## inverse Heusler Fe$_2$CoGe, Ni dopant on a Co site, 1 out of 8
PBEsol+DMFT results
maximum PM-phase persistent d-shell moment: 2.487 Bohr magnetons
max. instantaneous d moment: 2.704 Bohr magnetons

## SrMn$_2$F$_6$ [C2/m], Au dopant on a Mn site, 1 out of 8
PBEsol+DMFT results
remark: not the ground state
maximum PM-phase persistent d-shell moment: 4.918 Bohr magnetons
max. instantaneous d moment: 4.926 Bohr magnetons

## FeCoP4 [P2/m], neutral Co vacancy, 24-atom cell
PBEsol+DMFT results
maximum PM-phase persistent d-shell moment: 0.280 Bohr magnetons
max. instantaneous d moment: 1.601 Bohr magnetons

## Ta$_4$Co$_3$IrGe$_4$ [R3m]
PBEsol+DMFT results
maximum PM-phase persistent d-shell moment: 0.053 Bohr magnetons
max. instantaneous d moment: 1.428 Bohr magnetons
mass enhancement factor: 1.071

## Mo$_3$Al$_8$ [C2/m], Mn dopant on a Mo site (12-fold site), 1 out of 9
PBEsol+DMFT results
maximum PM-phase persistent d-shell moment: 1.813 Bohr magnetons
max. instantaneous d moment: 2.421 Bohr magnetons

## Y2MnSe4 [I41/amd]
PBEsol+DMFT results
maximum PM-phase persistent d-shell moment: 4.811 Bohr magnetons
max. instantaneous d moment: 4.831 Bohr magnetons

## VWGeSi3 [P4mm], Ga substituting for Ge, 1 in 4
PBEsol+DMFT results
maximum PM-phase persistent d-shell moment: 0.166 Bohr magnetons
max. instantaneous d moment: 1.827 Bohr magnetons

## CaCoNiGe$_2$ [I$\bar{4}$m2], Ir dopant on a Co site, 1 out of 5
PBEsol+DMFT results
maximum PM-phase persistent d-shell moment: 0.359 Bohr magnetons
max. instantaneous d moment: 1.417 Bohr magnetons

## MnNi$_2$Al$_4$ [R$\bar{3}$m], neutral vacancy on the Ni sublattice, simulation box of 28 atoms
PBEsol+DMFT results
maximum PM-phase persistent d-shell moment: 2.595 Bohr magnetons
max. instantaneous d moment: 2.960 Bohr magnetons

## cobalt antimony sulfide [P2$_1$/c]
PBEsol+DMFT results
maximum PM-phase persistent d-shell moment: 0.065 Bohr magnetons
max. instantaneous d moment: 1.337 Bohr magnetons
mass enhancement factor: 1.218

## MgPdF$_4$ [Cmmm]
PBEsol+DMFT results
maximum PM-phase persistent d-shell moment: 1.856 Bohr magnetons
max. instantaneous d moment: 1.892 Bohr magnetons

## SrNi$_4$SbAs$_2$ [P4/mmm], neutral native Sr interstitial, simulation box of 32 atoms
PBEsol+DMFT results
maximum PM-phase persistent d-shell moment: 0.143 Bohr magnetons
max. instantaneous d moment: 0.986 Bohr magnetons

## CuNiAl3 [Cmcm]
PBEsol+DMFT results
maximum PM-phase persistent d-shell moment: 0.034 Bohr magnetons
max. instantaneous d moment: 0.935 Bohr magnetons
mass enhancement factor: 1.052

## MoAl$_4$(1 0 0) surface [I4/m], 6.5 Å thick film
PBEsol+DMFT results
maximum PM-phase persistent d-shell moment: 0.231 Bohr magnetons
max. instantaneous d moment: 1.774 Bohr magnetons
mass enhancement factor: 1.135

## NiIn2 [Fm-3m]
PBEsol+DMFT results
maximum PM-phase persistent d-shell moment: 0.036 Bohr magnetons
max. instantaneous d moment: 0.942 Bohr magnetons
mass enhancement factor: 1.140

## ScCo4Sb2 [P42/mnm]
PBEsol+DMFT results
maximum PM-phase persistent d-shell moment: 0.557 Bohr magnetons
max. instantaneous d moment: 1.502 Bohr magnetons

## V$_2$WB$_6$ [P6/mmm]
PBEsol+DMFT results
maximum PM-phase persistent d-shell moment: 0.225 Bohr magnetons
max. instantaneous d moment: 1.794 Bohr magnetons

## Mg$_2$MnSe$_3$ [Cm], neutral vacancy on the Mg sublattice, simulation box of 30 atoms
PBEsol+DMFT results
remark: not the ground state
maximum PM-phase persistent d-shell moment: 4.677 Bohr magnetons
max. instantaneous d moment: 4.716 Bohr magnetons

## Fe$_{11}$Si$_5$ [Pm$\bar{3}$m], Au dopant on a Si site (site 2 of 3), 1 out of 10
PBEsol+DMFT results
maximum PM-phase persistent d-shell moment: 2.410 Bohr magnetons
max. instantaneous d moment: 2.658 Bohr magnetons

## Ni3Fe [P4/nmm], Pd substituting for Ni (site 1 of 3), 16.7% Pd
PBEsol+DMFT results
maximum PM-phase persistent d-shell moment: 2.184 Bohr magnetons
max. instantaneous d moment: 2.600 Bohr magnetons

## HfNbTi$_2$O$_8$ [Pmm2], neutral vacancy on the O sublattice (site 6 of 8), simulation box of 24 atoms
PBEsol+DMFT results
maximum PM-phase persistent d-shell moment: 0.300 Bohr magnetons
max. instantaneous d moment: 1.487 Bohr magnetons

## tetragonal NbVGe2Sb2 [P4mm, #99]
PBEsol+DMFT results
maximum PM-phase persistent d-shell moment: 0.174 Bohr magnetons
max. instantaneous d moment: 1.870 Bohr magnetons
mass enhancement factor: 1.194

## CoNi$_2$Al$_4$ [R$\bar{3}$m]
PBEsol+DMFT results
maximum PM-phase persistent d-shell moment: 0.082 Bohr magnetons
max. instantaneous d moment: 1.328 Bohr magnetons

## B2 NiMn, Bi dopant on a Ni site, doped with 6.25% bismuth
PBEsol+DMFT results
maximum PM-phase persistent d-shell moment: 3.554 Bohr magnetons
max. instantaneous d moment: 3.704 Bohr magnetons